Computed values

the gas-phase abstraction Ga(C2H5)3 + OH → Ga(CH3CH)(C2H5)2 + H2O by collision theory for hard spheres 5 Å across (remark: not checked against measurements; no saddle was found, and the real rate may be far lower) -> common logarithm of an upper bound on the second-order rate coefficient in cm³ molecule⁻¹ s⁻¹ at 100 °C in the infinite-pressure limit -9.2, common logarithm of an upper bound on the second-order rate coefficient in cm³ molecule⁻¹ s⁻¹ at 200 °C in the infinite-pressure limit -9.2, common logarithm of an upper bound on the second-order rate coefficient in cm³ molecule⁻¹ s⁻¹ at 300 °C in the infinite-pressure limit -9.2, common logarithm of an upper bound on the second-order rate coefficient in cm³ molecule⁻¹ s⁻¹ at 400 °C in the infinite-pressure limit -9.1
metathesis reaction AlF₃ + AlI₃ → AlF₂I + AlFI₂ in the gas phase by collision-limit rate theory on PW6B95-D3(BJ)//ωB97X-D3(BJ) (remark: not checked against measurements; no saddle was found, and the real rate may be far lower; the pair may be trapped as a complex) -> common logarithm of an upper bound on the second-order rate coefficient in cm³ molecule⁻¹ s⁻¹ at 100 °C in the infinite-pressure limit -9.7, common logarithm of an upper bound on the second-order rate coefficient in cm³ molecule⁻¹ s⁻¹ at 200 °C in the infinite-pressure limit -9.6, common logarithm of an upper bound on the second-order rate coefficient in cm³ molecule⁻¹ s⁻¹ at 300 °C in the infinite-pressure limit -9.5, common logarithm of an upper bound on the second-order rate coefficient in cm³ molecule⁻¹ s⁻¹ at 400 °C in the infinite-pressure limit -9.5
bimolecular oxidative-addition reaction between IrCl(CO)₂(g) and SiH₄(g) producing IrH(SiH₃)Cl(CO)₂(g) by collision theory for hard spheres 5 Å across (remark: not checked against measurements; no saddle was found, and the real rate may be far lower; may be far slower at low pressure) -> common logarithm of an upper bound on the second-order rate coefficient in cm³ molecule⁻¹ s⁻¹ at 100 °C in the infinite-pressure limit -9.4, common logarithm of an upper bound on the second-order rate coefficient in cm³ molecule⁻¹ s⁻¹ at 200 °C in the infinite-pressure limit -9.3, common logarithm of an upper bound on the second-order rate coefficient in cm³ molecule⁻¹ s⁻¹ at 300 °C in the infinite-pressure limit -9.3, common logarithm of an upper bound on the second-order rate coefficient in cm³ molecule⁻¹ s⁻¹ at 400 °C in the infinite-pressure limit -9.3
metathesis reaction HfF₄ + AlH(CH₃)₂ → HfHF₃ + Al(CH₃)₂F in the gas phase by collision-limit rate theory on ωB97M-V//ωB97X-D3(BJ) (remark: not checked against measurements; no saddle was found, and the real rate may be far lower; one step's saddle wasn't found in DFT; the pair may be trapped as a complex) -> common logarithm of an upper bound on the second-order rate coefficient in cm³ molecule⁻¹ s⁻¹ at 100 °C in the infinite-pressure limit -11.1, common logarithm of an upper bound on the second-order rate coefficient in cm³ molecule⁻¹ s⁻¹ at 200 °C in the infinite-pressure limit -10.6, common logarithm of an upper bound on the second-order rate coefficient in cm³ molecule⁻¹ s⁻¹ at 300 °C in the infinite-pressure limit -10.3, common logarithm of an upper bound on the second-order rate coefficient in cm³ molecule⁻¹ s⁻¹ at 400 °C in the infinite-pressure limit -10.0
formation of WO(SiCl₃)Cl₃ from WOCl₄ and SiCl₂ via gas-phase insertion by collision theory for hard spheres 5 Å across (remark: not checked against measurements; no saddle was found, and the real rate may be far lower; may be far slower at low pressure) -> common logarithm of an upper bound on the second-order rate coefficient in cm³ molecule⁻¹ s⁻¹ at 100 °C in the infinite-pressure limit -9.6, common logarithm of an upper bound on the second-order rate coefficient in cm³ molecule⁻¹ s⁻¹ at 200 °C in the infinite-pressure limit -9.5, common logarithm of an upper bound on the second-order rate coefficient in cm³ molecule⁻¹ s⁻¹ at 300 °C in the infinite-pressure limit -9.5, common logarithm of an upper bound on the second-order rate coefficient in cm³ molecule⁻¹ s⁻¹ at 400 °C in the infinite-pressure limit -9.5
the gas-phase ligand exchange HfI4 + AlH3 → HfHI3 + AlH2I by collision-limit rate theory on ωB97M-V//ωB97X-D3(BJ) (remark: not checked against measurements; no saddle was found, and the real rate may be far lower) -> common logarithm of an upper bound on the second-order rate coefficient in cm³ molecule⁻¹ s⁻¹ at 100 °C in the infinite-pressure limit -12.4, common logarithm of an upper bound on the second-order rate coefficient in cm³ molecule⁻¹ s⁻¹ at 200 °C in the infinite-pressure limit -11.3, common logarithm of an upper bound on the second-order rate coefficient in cm³ molecule⁻¹ s⁻¹ at 300 °C in the infinite-pressure limit -10.5, common logarithm of an upper bound on the second-order rate coefficient in cm³ molecule⁻¹ s⁻¹ at 400 °C in the infinite-pressure limit -10.0
metathesis reaction TiBr₄ + AlCl₃ → TiBr₃Cl + AlBrCl₂ in the gas phase by collision-limit rate theory on ωB97M-V//ωB97X-D3(BJ) (remark: not checked against measurements; no saddle was found, and the real rate may be far lower) -> common logarithm of an upper bound on the second-order rate coefficient in cm³ molecule⁻¹ s⁻¹ at 100 °C in the infinite-pressure limit -9.7, common logarithm of an upper bound on the second-order rate coefficient in cm³ molecule⁻¹ s⁻¹ at 200 °C in the infinite-pressure limit -9.6, common logarithm of an upper bound on the second-order rate coefficient in cm³ molecule⁻¹ s⁻¹ at 300 °C in the infinite-pressure limit -9.6, common logarithm of an upper bound on the second-order rate coefficient in cm³ molecule⁻¹ s⁻¹ at 400 °C in the infinite-pressure limit -9.5
the gas-phase insertion Al(CH3)2Cl + SiCl2 → Al(SiCl3)(CH3)2 by collision-limit rate theory on CCSD(T)//ωB97X-D3(BJ) (remark: the same calculation in ωB97M-V missed its lab check on rates; no saddle was found, and the real rate may be far lower; may be far slower at low pressure) -> common logarithm of an upper bound on the second-order rate coefficient in cm³ molecule⁻¹ s⁻¹ at 100 °C in the infinite-pressure limit -9.5, common logarithm of an upper bound on the second-order rate coefficient in cm³ molecule⁻¹ s⁻¹ at 200 °C in the infinite-pressure limit -9.4, common logarithm of an upper bound on the second-order rate coefficient in cm³ molecule⁻¹ s⁻¹ at 300 °C in the infinite-pressure limit -9.5, common logarithm of an upper bound on the second-order rate coefficient in cm³ molecule⁻¹ s⁻¹ at 400 °C in the infinite-pressure limit -9.7
metathesis reaction ScCl₃ + SiH(CH₃)₃ → ScHCl₂ + SiCl(CH₃)₃ in the gas phase by collision-limit rate theory on CCSD(T)//ωB97X-D3(BJ) (remark: not checked against measurements; no saddle was found, and the real rate may be far lower) -> common logarithm of an upper bound on the second-order rate coefficient in cm³ molecule⁻¹ s⁻¹ at 100 °C in the infinite-pressure limit -24.6, common logarithm of an upper bound on the second-order rate coefficient in cm³ molecule⁻¹ s⁻¹ at 200 °C in the infinite-pressure limit -21.2, common logarithm of an upper bound on the second-order rate coefficient in cm³ molecule⁻¹ s⁻¹ at 300 °C in the infinite-pressure limit -18.9, common logarithm of an upper bound on the second-order rate coefficient in cm³ molecule⁻¹ s⁻¹ at 400 °C in the infinite-pressure limit -17.3
protolysis reaction AlF₃(g) + (CH₃)₂NNH₂(g) → Al(CH₃N(CH₃)NH)F₂(g) + HF(g) by collision-limit rate theory on PBE0-D3(BJ)//ωB97X-D3(BJ) (remark: the same calculation in ωB97M-V missed its lab check on rates; no saddle was found, and the real rate may be far lower; the pair may be trapped as a complex) -> common logarithm of an upper bound on the second-order rate coefficient in cm³ molecule⁻¹ s⁻¹ at 100 °C in the infinite-pressure limit -17.6, common logarithm of an upper bound on the second-order rate coefficient in cm³ molecule⁻¹ s⁻¹ at 200 °C in the infinite-pressure limit -16.0, common logarithm of an upper bound on the second-order rate coefficient in cm³ molecule⁻¹ s⁻¹ at 300 °C in the infinite-pressure limit -15.0, common logarithm of an upper bound on the second-order rate coefficient in cm³ molecule⁻¹ s⁻¹ at 400 °C in the infinite-pressure limit -14.2
GaF₃ + N₂H₄ → Ga(NH₂NH)F₂ + HF (gas-phase protonolysis) by collision-limit rate theory on CCSD(T)//ωB97X-D3(BJ) (remark: the same calculation in ωB97M-V missed its lab check on rates; no saddle was found, and the real rate may be far lower; the pair may be trapped as a complex) -> common logarithm of an upper bound on the second-order rate coefficient in cm³ molecule⁻¹ s⁻¹ at 100 °C in the infinite-pressure limit -13.2, common logarithm of an upper bound on the second-order rate coefficient in cm³ molecule⁻¹ s⁻¹ at 200 °C in the infinite-pressure limit -12.3, common logarithm of an upper bound on the second-order rate coefficient in cm³ molecule⁻¹ s⁻¹ at 300 °C in the infinite-pressure limit -11.8, common logarithm of an upper bound on the second-order rate coefficient in cm³ molecule⁻¹ s⁻¹ at 400 °C in the infinite-pressure limit -11.4
formation of Ru(SiH₂Cl)Cl(CO)₃ from RuCl₂(CO)₃ and SiH₂ via gas-phase insertion by collision theory for hard spheres 5 Å across (remark: not checked against measurements; no saddle was found, and the real rate may be far lower; may be far slower at low pressure) -> common logarithm of an upper bound on the second-order rate coefficient in cm³ molecule⁻¹ s⁻¹ at 100 °C in the infinite-pressure limit -9.4, common logarithm of an upper bound on the second-order rate coefficient in cm³ molecule⁻¹ s⁻¹ at 200 °C in the infinite-pressure limit -9.3, common logarithm of an upper bound on the second-order rate coefficient in cm³ molecule⁻¹ s⁻¹ at 300 °C in the infinite-pressure limit -9.3, common logarithm of an upper bound on the second-order rate coefficient in cm³ molecule⁻¹ s⁻¹ at 400 °C in the infinite-pressure limit -9.2